Calculated properties

Task: estimate the PBEsol result for hafnium tungsten oxide (Hf₁₁WO₃) (#2) (pair arrangement: intermediate).
Answer: density of electronic states g(E) within roughly 0.4 eV on either side of the Fermi level 0.661 states/eV per atom

Task: estimate the HSE06 result for a neutral Al-on-Pd antisite defect (8-fold site) in Mg₃Pd₄Al₂ intermetallic (#164) (periodic cell with 36 atoms).
Answer: density of electronic states g(E) within roughly 0.4 eV on either side of the Fermi level 0.261 states/eV per atom

Q: What does mBEEF give for BaFeRhP2 (I-4m2)?
A: The density of electronic states g(E) within roughly 0.4 eV on either side of the Fermi level is 0.389 states/eV per atom.

Task: estimate the SOGGA11 result for a neutral Y vacancy defect in Mg₃Y₂Cu intermetallic (#166) (periodic cell with 24 atoms).
Answer: density of electronic states g(E) within roughly 0.4 eV on either side of the Fermi level 0.945 states/eV per atom

Task: estimate the AM05 result for Bi substituting for Sb in La3Co3Sb (P63/m) (1 in 4) (remark: doubtful: the cells may differ in a second way, such as a distortion that only some of them made, so their differences needn't come from the stated change).
Answer: density of electronic states g(E) within roughly 0.4 eV on either side of the Fermi level 1.238 states/eV per atom, spin polarization P close to the Fermi level -40.41 %, total spin magnetic moment of the cell 10.18 μB and maximum local spin moment 1.193 μB

Task: estimate the HSE06 result for Co₂PtNi₂Al₃ intermetallic (#65).
Answer: density of electronic states g(E) within roughly 0.4 eV on either side of the Fermi level 0.379 states/eV per atom

Task: estimate the SG4 result for a neutral W vacancy (next to 3 Mo, 3 Ta and 2 W) in Ta4W3Mo4 (C2/m) (44-atom cell).
Answer: density of electronic states g(E) within roughly 0.4 eV on either side of the Fermi level 0.639 states/eV per atom

Q: What does TM give for CaYPd8B2 (P-31m)?
A: The density of electronic states g(E) within roughly 0.4 eV on either side of the Fermi level is 0.313 states/eV per atom.

Task: estimate the MS1 result for ZnIn₇ intermetallic (#225) (remark: doubtful).
Answer: density of electronic states g(E) within roughly 0.4 eV on either side of the Fermi level 0.517 states/eV per atom

Q: What does SCAN give for Al₄CN₃Ti₈ (#164)?
A: The density of electronic states g(E) within roughly 0.4 eV on either side of the Fermi level is 0.414 states/eV per atom.

Task: estimate the PBEsol result for a neutral C vacancy (site 1 of 2) in GeSi11C2 (Cm) (28-atom cell) (remark: doubtful: a label or description may not fit the structure that was computed).
Answer: density of electronic states g(E) within roughly 0.4 eV on either side of the Fermi level 0.167 states/eV per atom

Task: estimate the r2SCAN+D3(BJ)-ATM result for W substituting for Ti in LaTiAlGe2 (I-4m2) (1 in 5).
Answer: density of electronic states g(E) within roughly 0.4 eV on either side of the Fermi level 0.690 states/eV per atom

Task: estimate the PBEsol result for N substituting for C (next to 2 Hf and 4 Zr) in Hf5Zr2C7 (I4/mmm) (14.3% N).
Answer: density of electronic states g(E) within roughly 0.4 eV on either side of the Fermi level 0.155 states/eV per atom

Q: What does SCAN give for S replacing B (site 2 of 3) in yttrium tetraboride (YB₄) (#127) (S doping level: 6.25%)?
A: The density of electronic states g(E) within roughly 0.4 eV on either side of the Fermi level is 0.155 states/eV per atom.

Task: estimate the r2SCAN result for a neutral Ti vacancy defect (8-fold site) in titanium phosphide (Ti₅P₃) (#193) (periodic cell with 32 atoms).
Answer: density of electronic states g(E) within roughly 0.4 eV on either side of the Fermi level 0.796 states/eV per atom

Task: estimate the r2SCAN result for orthorhombic Al₆Mn.
Answer: density of electronic states g(E) within roughly 0.4 eV on either side of the Fermi level 0.314 states/eV per atom